Calculated properties

With optB88-vdW//rev-vdW-DF2, we obtain for AlF/Al3Ti(110) adlayer system with Al termination (1.4 nm² cell) (remark: not checked against measurements; at best metastable in rev-vdW-DF2) a mean adsorption energy per adsorbate (negative if bound) (10.7 per nm²) of -1.79 eV and a mean adsorption energy per adsorbate (negative if bound) (12.9 per nm²) of -1.63 eV.